DFT results

crystal & space group & system & method & remark & result \\
\hline
eta2-AlCu & C2/m & Ga substituting for Cu (site 2 of 3), 10% Ga & DFT (PBEsol) & - & mean density of states in a window of roughly ±0.4 eV centred on E$_{F}$ 0.238 states/eV per atom \\
Al$_{6}$MoTi & P4/mmm, #123 & Si$_\text{Al}$ center (next to 8 Al and 4 Ti), 1 of 24 replaced & SCAN & doubtful: it includes the strain energy of another functional's geometry & substitution energy 0.1 eV \\
W$_{2}$ZnLa$_{2}$Ba$_{2}$O$_{12}$ & R$\bar{3}$, #148 & V$_\text{La}^{0}$ center, 38 atoms per supercell & DFT (r2SCAN) & - & M$_{tot}$ per cell 3 Bohr magnetons; largest local magnetic moment (spin contribution) 0.758 Bohr magnetons \\
Rb2LaBiS4 & P2/m & neutral Bi-on-La antisite, 32-atom cell, from the pure elements & hybrid DFT (HSE06) & - & formation energy E$_{f}$ 5.1 eV \\
CrCa$_{3}$N$_{3}$ & Cmcm, #63 & (001) slab, 12.5 Å slab & hybrid DFT (HSE06) & - & largest local magnetic moment (spin contribution) 0.878 Bohr magnetons \\
ZrMg$_{2}$O$_{4}$ & I4$_{1}$/amd, #141 & Au$_\text{Mg}$ center, 1 of 8 replaced & DD-r2SCANH & doubtful & computed largest E$_{g}$ near the Fermi energy 3.207 eV \\
Pd$_{2}$TeSe$_{2}$S & P2$_{1}$, #4 & (100) slab, 18.3 Å slab & MS-PBEl & doubtful: it includes the strain energy of another functional's geometry & surface energy σ 0.3 J/m^2 \\
Cu$_{4}$Pd$_{4}$Mn & I4/mmm, #139 & (100) slab, 7.9 Å slab & DFT (LDA) & doubtful: it includes the strain energy of another functional's geometry & surface energy σ 2.5 J/m^2 \\
Ni$_{4}$YSb$_{2}$ & P4$_{2}$/mnm, #136 & - & hybrid DFT (HSE06) & doubtful: it includes the strain energy of another functional's geometry & ΔH$_{f}$ -0.5 eV/atom \\
Ga6NSbP2As2 & Pm & - & PET-OMAD-S (machine-learned potential) & - & ΔH$_{f}$ -0.2 eV/atom \\
ZrSHBr & - & V$_\text{Zr}^{0}$ center in a sheet, 48 atoms per supercell & r2SCAN+rVV10 & - & M$_{tot}$ per cell 2 Bohr magnetons; largest local magnetic moment (spin contribution) 0.163 Bohr magnetons \\
CdPb$_{4}$Se$_{2}$Te$_{3}$ & Cm, #8 & - & hybrid DFT (HSE06) & - & volume per atom 31 A^3/atom \\